Within DFT-r2SCAN, cubic Sm1 Tl1 (Pm-3m) is found to have an average interband dielectric loss factor ε″ over the 800–2500 nm band of 39.

tetragonal C1 Fe1 Sc2 Sn1 (P4/mmm) was studied in DFT-r2SCAN, where its average interband dielectric loss factor ε″ over the 800–2500 nm band equals 27.

Within DFT-r2SCAN, monoclinic Co1 Cu1 S4 (P2/m) is found to have an average interband dielectric loss factor ε″ over the 800–2500 nm band of 14.

Within DFT-r2SCAN, rhombohedral Ag1 In2 Mg1 Sc4 (R-3m) is found to have an average interband dielectric loss factor ε″ over the 800–2500 nm band of 30.

Within DFT-r2SCAN, orthorhombic Al1 Ga2 Pd1 Pt2 Zr3 (Amm2) is found to have an average interband dielectric loss factor ε″ over the 800–2500 nm band of 24.

trigonal O1 Sc6 Sn2 (P-3m1) was studied in DFT-r2SCAN, where its average interband dielectric loss factor ε″ over the 800–2500 nm band equals 21.

rhombohedral Al4 Au1 Si2 Y1 (R-3m) was studied in DFT-r2SCAN, where its average interband dielectric loss factor ε″ over the 800–2500 nm band equals 15.

Within DFT-r2SCAN, Y2RuSn (P4/mmm) is found to have an average interband dielectric loss factor ε″ over the 800–2500 nm band of 29.